Simulation summary

HSE06 ΔSCF on r2SCAN+rVV10 geometries gives a C atom (in C3H7O; bonded to 3 H and C; C-C 1.54 Å) of reacted iPrOH (split into C3H7O (on Al) and H (on N)) on clean (10-10) surface of AlN (areal coverage of 1.08 per square nanometer) (remark: not checked against measurements; other products may be lower) a C 1s BE shift relative to C bonded to 3 H and C in isolated gas-phase IPA, 2-atom average of -1.04 eV.
HSE06 ΔSCF on r2SCAN+rVV10 geometries predicts that a C atom (in C8H18N2W; bonded to N and 3 C; one of 2 alike) of the adsorbed product of the step O-H* + O-W(NtBu)2(NMe2)* → (O)2W(NtBu)2* + HNMe2 (earlier: W(NtBu)2(NMe2)2 binds at O-H and loses NMe2 as HNMe2) on amorphous InGaZnO4 with 6.9 OH per nm² (coverage 0.86 per nm²) (remark: not checked against measurements; one small patch, and a learned potential made the glass; the surface is metastable, as it has a lower form; the product may have lower forms) has a core-level C 1s binding-energy shift (relative to C bonded to N and 3 C in gaseous W(NtBu)2(NMe2)2) of -0.12 eV.
r2SCAN ΔSCF on r2SCAN+rVV10 geometries gives a C atom (in C2H6GaO; bonded to 2 H, C and Ga) of the adsorbed product of the step O-GaEt2* + H2O → O-GaEt(OH)* + C2H6 (earlier: GaEt3 binds at O-H and loses Et as C2H6) on bixbyite (Ia-3) In₂O₃ with a hydroxylated (111) face carrying bridging OH at an areal density of 3.4 nm⁻² (areal coverage of 0.56 per square nanometer) (remark: not checked against measurements; the product may have lower forms) a C 1s core-level shift vs. C bonded to 2 H, C and Ga in gas-phase GaEt3 of -1.07 eV, an initial-state contribution to the C 1s core-level shift relative to C bonded to 2 H, C and Ga in gas-phase GaEt3 of -0.21 eV and a final-state (screening) part of the C 1s shift (relative to C bonded to 2 H, C and Ga in gaseous GaEt3) of -0.86 eV.
r2SCAN ΔSCF on r2SCAN+rVV10 geometries predicts that a C atom (bonded to H and 2 C; one of 2 alike) of intact adsorbed pyridine on bare Si(111), with adatoms and rest atoms (2×2) (areal coverage of 0.65 per square nanometer) (remark: not checked against measurements; the real surface's full reconstruction is left out) has a core-level C 1s binding-energy shift (relative to C bonded to H and 2 C in gaseous pyridine, the lower in binding energy of 2 such) of -1.84 eV, an initial-state part of the C 1s shift (relative to C bonded to H and 2 C in gaseous pyridine, the lower in binding energy of 2 such) of 0.38 eV and a final-state (screening) part of the C 1s shift (relative to C bonded to H and 2 C in gaseous pyridine, the lower in binding energy of 2 such) of -2.22 eV.
r2SCAN ΔSCF gives a defect pair of O in an interstitial position and a C self-interstitial in 4H-carborundum (4H polytype, charge -2, on the C site with 4 Si at 1.88 to 1.90 Å, atom: C with 1 O at 1.44 Å, 1 C at 1.47 Å and 2 Si at 1.74 to 1.88 Å, part of the defect) (remark: such values missed their lab check) a C 1s XPS chemical shift vs. the mean of all carbon sites in the defect-free crystal of -0.07 eV, a C 1s initial-state CLS vs. site-averaged C in the defect-free host of -0.21 eV and a screening contribution to the C 1s binding-energy shift vs. the carbon site average in the pristine crystal of 0.14 eV.
RPBE ΔSCF on r2SCAN+rVV10 geometries gives a C atom (bonded to H and 2 C, and to Si of the surface) of intact adsorbed CoCp2 on bare NiSi(010), in the setting Pnma, whose b is the shortest axis (coverage 0.89 per nm²) (remark: not checked against measurements; the thin slab distorts; the surface is metastable, as it has a lower form; partly dissociated, with a bond stretched by over 18%; a bond of the surface opens) a work-function-corrected C 1s binding energy shift vs. C with 4 bonded H neighbours in CH₄ vapour (Φ of the adsorbate-free surface added) of -2.01 eV.
r2SCAN ΔSCF on r2SCAN+rVV10 geometries gives a C atom (in C2H5; bonded to 3 H and C) of reacted GaEt3 (split into C4H10Ga (on O) and C2H5 (on Ga)) on beta-Ga₂O₃ (010) (clean surface) (areal coverage of 0.73 per square nanometer) (remark: not checked against measurements; the surface is metastable, as it has a lower form; other products may be lower) a C 1s CLS (zero at C attached to 3 H and C in gas-phase Et3Ga) of 0.19 eV, an initial-state part of the C 1s shift (relative to C bonded to 3 H and C in gaseous GaEt3) of 1.58 eV and a core-hole screening (final-state) term of the C 1s binding energy shift w.r.t. C with 3 H and one C neighbors in gas-phase TEGa of -1.39 eV.
PBEsol ΔSCF on r2SCAN+rVV10 geometries predicts that a C atom (bonded to O and 2 C) of intact adsorbed acetone on fluorinated monoclinic HfO₂(-111) surface (18.3 F/nm²) (areal coverage of 0.76 per square nanometer) (remark: not checked against measurements; the surface is metastable, as it has a lower form; a bond of the surface opens; less sure, as electrons probably drifted into a level that the hole pulls down) has a core-level C 1s binding-energy shift (relative to C bonded to O and 2 C in gaseous acetone) of 1.20 eV.
PBEsol ΔSCF on r2SCAN+rVV10 geometries gives a C atom (in C6H14N; bonded to 3 H and C; one of 4 alike) of the adsorbed product of the step SiH3* → SiH2* + H* (earlier: SiH3(NiPr2) dissociates at its bond to NiPr2) on bare wurtzite ZnO(10-10) (coverage 0.75 per nm²) (remark: not checked against measurements; the product may have lower forms) a C 1s core-electron binding energy shift (ΔCEBE) relative to C bound to 3 H and C in an isolated SiH₃(NiPr₂) molecule of -1.05 eV.
PBEsol ΔSCF on r2SCAN geometries gives C on P's site next to P on In's site in zinc-blende InP (space group F-43m) (charge -1, atom: C with 1 P at 1.73 Å and 3 In at 2.32 Å, part of the defect) (remark: such values missed their lab check; one k-point can split like atoms by about 0.3 eV) a C 1s core-level binding energy shift relative to substitutional C on the P site in charge state -1 of 0.38 eV.
r2SCAN ΔSCF on r2SCAN+rVV10 geometries predicts that a C atom (in C14H20HfO; bonded to 2 C and Hf, and to Mo of the surface) of reacted Hf(MeCp)2Me(OMe) (rearranged) on bare Mo(110) (coverage 0.65 per nm²) (remark: not checked against measurements; other products may be lower) has a core-level C 1s binding-energy shift (relative to C bonded to H, 2 C and Hf in gaseous Hf(MeCp)2Me(OMe), a mean over 4 such atoms, after adding the adsorbate-free surface's work function) of -1.93 eV, an initial-state part of the C 1s shift (relative to C bonded to H, 2 C and Hf in gaseous Hf(MeCp)2Me(OMe), a mean over 4 such atoms, after adding the adsorbate-free surface's work function) of 1.00 eV and a final-state (screening) part of the C 1s shift (relative to C bonded to H, 2 C and Hf in gaseous Hf(MeCp)2Me(OMe), a mean over 4 such atoms, after adding the adsorbate-free surface's work function) of -2.93 eV.
PBEsol ΔSCF on r2SCAN+rVV10 geometries predicts that a C atom (bonded to 2 H, C and Zn, and to Zr of the surface) of intact adsorbed ZnEt2 on ZrO₂(-111) (monoclinic, clean surface) (areal coverage of 0.75 per square nanometer) (remark: not checked against measurements) has a C 1s core-level shift vs. C bonded to 2 H, C and Zn in gas-phase ZnEt2 of -0.94 eV.
HSE06 ΔSCF on r2SCAN+rVV10 geometries predicts that a C atom (in C12H16HfN; bonded to 3 H and C; one of 2 alike) of the adsorbed product of the step O-Hf(MeCp)2(OMe)* + NH3 → O-Hf(MeCp)2(NH2)* + MeOH (earlier: Hf(MeCp)2Me(OMe) binds at O-H and loses Me as CH4) on α-cristobalite SiO₂(101) surface with 4.9 single silanol groups per nm² (areal coverage of 0.61 per square nanometer) (remark: not checked against measurements; the product may have lower forms) has a core-level C 1s binding-energy shift (relative to C bonded to 3 H and C in gaseous Hf(MeCp)2Me(OMe)) of 0.33 eV.
r2SCAN ΔSCF on r2SCAN+rVV10 geometries gives a C atom (bonded to 3 H and Ga; one of 3 alike) of intact adsorbed GaMe3 on bare anatase-phase TiO₂ (101) substrate (areal coverage of 0.86 per square nanometer) (remark: not checked against measurements) a C 1s XPS chemical shift vs. gas-phase Ga(CH3)3 (C bonded to 3 H and Ga) of -1.24 eV, a ΔEIS(C 1s) vs. C bonded to 3 H and Ga in gaseous GaMe3 of 0.15 eV and a C 1s CLS final-state contribution (ref. C bonded to 3 H and Ga, gaseous TMGa) of -1.39 eV.
r2SCAN ΔSCF on r2SCAN+rVV10 geometries predicts that a C atom (bonded to H and 2 C, and to Pt of the surface; one of 5 alike) of intact adsorbed aniline on bare Pt(111) slab (areal coverage of 0.94 per square nanometer) (remark: not checked against measurements) has a core-level C 1s binding-energy shift (relative to C bonded to H and 2 C in gaseous aniline, a mean over 5 such atoms, after adding the adsorbate-free surface's work function) of 0.32 eV, an initial-state part of the C 1s shift (relative to C bonded to H and 2 C in gaseous aniline, a mean over 5 such atoms, after adding the adsorbate-free surface's work function) of 2.99 eV and a final-state (screening) part of the C 1s shift (relative to C bonded to H and 2 C in gaseous aniline, a mean over 5 such atoms, after adding the adsorbate-free surface's work function) of -2.67 eV.
HSE06 ΔSCF on r2SCAN+rVV10 geometries predicts that a C atom (bonded to 3 H and Si; one of 3 alike) of intact adsorbed SiHMe3 on bare β-Si3N4(0001) (coverage 0.67 per nm²) (remark: not checked against measurements; the surface is metastable, as it has a lower form; at best metastable, as a reacted form is lower) has a core-level C 1s binding-energy shift (relative to C bonded to 3 H and Si in gaseous SiHMe3) of 0.20 eV.
r2SCAN ΔSCF on r2SCAN+rVV10 geometries predicts that a C atom (in C3H7AlO; bonded to H, O and 2 C) of the adsorbed product of the step O-H* + O-AlMe(OiPr)* → (O)2Al(OiPr)* + CH4 (earlier: AlMe2(OiPr) monomer binds at O-H and loses Me as CH4) on hydroxylated (0001) surface of α-Al₂O₃ with a bridging OH density of 15.3 nm⁻² (areal coverage of 0.73 per square nanometer) (remark: not checked against measurements; the product may have lower forms) has a C 1s CLS (zero at C attached to H, O and 2 C in gas-phase Me2AlOiPr) of -1.67 eV and an initial-state part of the C 1s shift (relative to C bonded to H, O and 2 C in gaseous AlMe2(OiPr)) of -1.02 eV.
r2SCAN ΔSCF on HSE06 geometries gives a C atom (bonded to 1 O at 1.43 Å and 3 Si at 1.90 to 1.95 Å; 3.0 Å from the defect's centre; 0.8 Å into the 4H-SiC from the interface at the C face (000-1) of 4H-SiC) at interstitial H (charge +1; at the interface at the C face (000-1) of 4H-SiC) in a stack of SiO₂ (nitrided) on SiC (4H polytype, polar planes) (remark: atoms' shifts narrowly missed their lab check; one small model of the interface) a C 1s core-level shift (CLS) referenced to the same atom in the defect-free cell of 0.53 eV.
PBEsol ΔSCF on r2SCAN+rVV10 geometries predicts that a C atom (bonded to O and 2 C, and to N of the surface) of intact adsorbed acetylacetone (enol) on bare GaN(10-10) (coverage 1.01 per nm²) (remark: not checked against measurements; at best metastable, as a reacted form is lower) has a C 1s CLS (ref. C in gas-phase acacH, bonded to O and 2 C, heavy-neighbour distances 1.31, 1.38 and 1.49 Å) of -0.59 eV.
r2SCAN ΔSCF on r2SCAN+rVV10 geometries predicts that a C atom (bonded to N and 4 Ti of the surface) of reacted CF (split into C (on N and Ti) and F (on Ti)) on clean (100) surface of TiN (areal coverage of 0.86 per square nanometer) (remark: not checked against measurements; other products may be lower) has a work-function-corrected C 1s binding energy shift vs. C with 4 bonded H neighbours in CH₄ vapour (Φ of the adsorbate-free surface added) of -4.87 eV, a carbon 1s chemical shift (initial-state part, relative to carbon bonded to 4 H in CH₄ vapour, after adding the work function of the surface without adsorbates) of 0.39 eV and a final-state (FS) term of the C 1s CLS (ref. C bound to 4 H in CH₄ gas, adsorbate-free surface WF added) of -5.26 eV.
PBEsol ΔSCF on r2SCAN+rVV10 geometries predicts that a C atom (bonded to H and 2 C) of intact adsorbed PhSH on bare Co(0001) (coverage 1.19 per nm²) (remark: not checked against measurements; at best metastable, as a reacted form is lower) has a core-level C 1s binding-energy shift (relative to C bonded to H and 2 C in gaseous PhSH, 1.39 and 1.39 Å from its heavy neighbours, after adding the adsorbate-free surface's work function) of -0.31 eV.
RPBE ΔSCF on r2SCAN+rVV10 geometries predicts that a C atom (bonded to 3 H and N; C-N 1.46 Å; one of 5 alike) of intact adsorbed SiH(NMe2)3 on clean (001) face of TiSi₂ in the C54 structure (areal coverage of 0.64 per square nanometer) (remark: not checked against measurements; the thin slab distorts; the surface is metastable, as it has a lower form; the hole is probably overscreened in this small cell) has a work-function-corrected C 1s BE shift (adsorbate-free surface Φ added) relative to C coordinated to 3 H and one N in tris(dimethylamino)silane (TDMAS) vapor of -0.98 eV.
CCSD(T) with a fixed core hole on r2SCAN+rVV10 geometries gives a C atom (bonded to 3 F and C) of gaseous 2,2,2-trifluoroethanol (CF3CH2OH) (isolated-molecule calculation) a ΔEB(C 1s) relative to C bound to 4 H in CH₄(g) of 7.82 eV.
HSE06 ΔSCF on r2SCAN geometries gives C on N's site next to a vacancy of N in Si2N2O (space group Cmc21) (charge +2, atom: C with 3 Si at 1.70 to 1.81 Å, part of the defect) (remark: such values missed their lab check) a C 1s core-level binding energy shift relative to substitutional C on the N site in charge state -1 of 3.12 eV.
RPBE ΔSCF on r2SCAN+rVV10 geometries gives a C atom (bonded to 3 H and C; C-C 1.53 Å; one of 3 alike) of intact adsorbed Hf(NEtMe)4 on Ru(0001), with a quarter layer of O in hcp hollows (2×2) (coverage 0.57 per nm²) (remark: not checked against measurements; the hole is probably overscreened in this small cell; a charge-transfer final state, so the main line may lie higher) a core-level C 1s binding-energy shift (relative to C bonded to 3 H and C in gaseous Hf(NEtMe)4, after adding the adsorbate-free surface's work function) of 0.64 eV.
r2SCAN ΔSCF on r2SCAN+rVV10 geometries gives a C atom (bonded to 2 C and O, and to Ru of the surface; one of 2 alike) of intact adsorbed acetylacetone (enol) on clean (110) surface of RuAl (areal coverage of 1.00 per square nanometer) (remark: not checked against measurements) a core-level C 1s binding-energy shift (relative to C bonded to O and 2 C in gaseous Hacac, C-O 1.25 Å, C-C 1.43 to 1.50 Å, after adding the adsorbate-free surface's work function) of -2.24 eV, an initial-state part of the C 1s shift (relative to C bonded to O and 2 C in gaseous Hacac, C-O 1.25 Å, C-C 1.43 to 1.50 Å, after adding the adsorbate-free surface's work function) of 0.78 eV and a final-state (screening) part of the C 1s shift (relative to C bonded to O and 2 C in gaseous Hacac, C-O 1.25 Å, C-C 1.43 to 1.50 Å, after adding the adsorbate-free surface's work function) of -3.02 eV.
PBEsol ΔSCF on r2SCAN+rVV10 geometries predicts that a C atom (in C4CrO4; bonded to O and Cr; one of 3 alike) of reacted Cr(CO)6 (split into C4CrO4 (on Ir), CO2 (with O from the slab, with no bond to the surface) and CO (on Ir)) on Ir(111)-(2×2)-O (θ = 1/4, fcc sites) (areal coverage of 0.98 per square nanometer) (remark: not checked against measurements; other products may be lower) has a C 1s BE shift (adsorbate-free surface WF added, ref. C bound to O and Cr in Cr(CO)₆ gas) of -2.12 eV.
PBEsol ΔSCF on r2SCAN+rVV10 geometries gives a C atom (in C2H5Ga; bonded to 2 H, C and Ga) of the adsorbed product of the step O-H* + O-GaEt2* → (O)2GaEt* + C2H6 (earlier: GaEt3 binds at O-H and loses Et as C2H6) on hydroxylated rutile SnO2(110), with 4.7 terminal OH and 4.7 bridging OH per nm² (coverage 0.78 per nm²) (remark: not checked against measurements; the product may have lower forms) a C 1s core-level shift vs. C bonded to 2 H, C and Ga in gas-phase GaEt3 of -0.41 eV.
RPBE ΔSCF on r2SCAN+rVV10 geometries predicts that a C atom (bonded to 3 H and C; one of 6 alike) of intact adsorbed 2,2,6,6-tetramethyl-3,5-heptanedione (enol) on bare Cu(111) slab (areal coverage of 0.67 per square nanometer) (remark: not checked against measurements) has a core-level C 1s binding-energy shift (relative to C bonded to 3 H and C in gaseous Hthd, a mean over 6 such atoms, after adding the adsorbate-free surface's work function) of -0.97 eV.
PBEsol ΔSCF on r2SCAN+rVV10 geometries predicts that a C atom (in C5H5; bonded to H and 2 C, and to Ta of the surface) of the adsorbed product of the step RuCp2 → Ru(C5H5)* + C5H5* on bare Ta(110) slab (areal coverage of 0.81 per square nanometer) (remark: not checked against measurements; the product may have lower forms) has a C 1s CLS (reference: C bonded to H, 2 C and Ru in RuCp2 gas, adsorbate-free surface WF added) of -1.32 eV.
r2SCAN ΔSCF on r2SCAN+rVV10 geometries predicts that a C atom (bonded to 2 H and 2 C; one of 2 alike) of intact adsorbed trimethyl(pyrrolidino)silane on bare W(110) (coverage 0.88 per nm²) (remark: not checked against measurements) has a core-level C 1s binding-energy shift (relative to C bonded to 2 H and 2 C in gaseous SiMe3(NC4H8), after adding the adsorbate-free surface's work function) of 0.01 eV, an initial-state part of the C 1s shift (relative to C bonded to 2 H and 2 C in gaseous SiMe3(NC4H8), after adding the adsorbate-free surface's work function) of 1.81 eV and a final-state (screening) part of the C 1s shift (relative to C bonded to 2 H and 2 C in gaseous SiMe3(NC4H8), after adding the adsorbate-free surface's work function) of -1.80 eV.
PBEsol ΔSCF on r2SCAN+rVV10 geometries gives a C atom (in C11H10Co2O5; bonded to 2 C and 2 Co) of the adsorbed product of the step CCTBA → CO* + C11H10Co2O5* (CCTBA dissociates at its Co-C bond) on bare Al(111) slab (areal coverage of 0.91 per square nanometer) (remark: not checked against measurements; the product may have lower forms; a charge-transfer final state, so the main line may lie higher) a core-level C 1s binding-energy shift (relative to C bonded to 2 C and 2 Co in gaseous CCTBA, after adding the adsorbate-free surface's work function) of -1.99 eV.